DFT results

formula	space group	theory	result
Ca₂Pt₄GeSi₃	P4̄m2	r²SCAN	Fermi-level DOS projected onto Ca 3d orbitals (per eV per Ca atom) 0.32; Fermi-level DOS projected onto Pt 5d orbitals (per eV per Pt atom) 0.30; Fermi-level DOS projected onto Ge 4s orbitals (per eV per Ge atom) 0.029; Fermi-level DOS projected onto Ge 4p orbitals (per eV per Ge atom) 0.30; Fermi-level DOS projected onto Si 3p orbitals (per eV per Si atom) 0.40
Ti₂Mn₃Fe	R3̄m	r²SCAN	Fermi-level DOS projected onto Ti 3d orbitals (per eV per Ti atom) 0.30; Fermi-level DOS projected onto Mn 3d orbitals (per eV per Mn atom) 0.47; Fermi-level DOS projected onto Fe 3d orbitals (per eV per Fe atom) 0.38
ScHf₄TaGe₄	P4/m	r²SCAN	Fermi-level DOS projected onto Sc 3d orbitals (per eV per Sc atom) 1.22; Fermi-level DOS projected onto Hf 5d orbitals (per eV per Hf atom) 0.74; Fermi-level DOS projected onto Ta 5d orbitals (per eV per Ta atom) 0.85; Fermi-level DOS projected onto Ge 4s orbitals (per eV per Ge atom) 0.007; Fermi-level DOS projected onto Ge 4p orbitals (per eV per Ge atom) 0.11
W₅N₆	P6₃/mcm	r²SCAN	Fermi-level DOS projected onto W 5d orbitals (per eV per W atom) 0.12; Fermi-level DOS projected onto N 2p orbitals (per eV per N atom) 0.022
Zr₃InC₂ MAX phase	-	r²SCAN	Fermi-level DOS projected onto Zr 4d orbitals (per eV per Zr atom) 0.37; Fermi-level DOS projected onto In 5s orbitals (per eV per In atom) 0.035; Fermi-level DOS projected onto In 5p orbitals (per eV per In atom) 0.19; Fermi-level DOS projected onto C 2p orbitals (per eV per C atom) 0.044
Rb₁₂KO₇	R3̄	r²SCAN+rVV10	Fermi-level DOS projected onto O 2p orbitals (per eV per O atom) 1.31
Sr₄GaGe₃	Pmm2	r²SCAN	Fermi-level DOS projected onto Sr 4d orbitals (per eV per Sr atom) 0.25; Fermi-level DOS projected onto Ga 4s orbitals (per eV per Ga atom) 0.010; Fermi-level DOS projected onto Ga 4p orbitals (per eV per Ga atom) 0.47; Fermi-level DOS projected onto Ge 4s orbitals (per eV per Ge atom) 0.013; Fermi-level DOS projected onto Ge 4p orbitals (per eV per Ge atom) 0.14
CoRhSe₄	P2/m	r²SCAN+rVV10	Fermi-level DOS projected onto Co 3d orbitals (per eV per Co atom) 0.80; Fermi-level DOS projected onto Rh 4d orbitals (per eV per Rh atom) 0.55; Fermi-level DOS projected onto Se 4p orbitals (per eV per Se atom) 0.63
Mn5Ru	C2/m	r²SCAN	Fermi-level DOS projected onto Mn 3d orbitals (per eV per Mn atom) 0.46; Fermi-level DOS projected onto Ru 4d orbitals (per eV per Ru atom) 0.33
Cu₈Ag	I4/mmm	r²SCAN	Fermi-level DOS projected onto Cu 3d orbitals (per eV per Cu atom) 0.10; Fermi-level DOS projected onto Ag 4d orbitals (per eV per Ag atom) 0.050
V₄Rh₅	I4/mmm	r²SCAN	Fermi-level DOS projected onto V 3d orbitals (per eV per V atom) 1.15; Fermi-level DOS projected onto Rh 4d orbitals (per eV per Rh atom) 0.47
Mg₂InSn₃	Cmmm	r²SCAN	Fermi-level DOS projected onto In 5s orbitals (per eV per In atom) 0.13; Fermi-level DOS projected onto In 5p orbitals (per eV per In atom) 0.29; Fermi-level DOS projected onto Sn 5s orbitals (per eV per Sn atom) 0.076; Fermi-level DOS projected onto Sn 5p orbitals (per eV per Sn atom) 0.46